Simulation summary

cubic HfRhBi (F-43m) by LDA -> lowest optical phonon at the zone centre (negative if imaginary) 139.9 cm⁻¹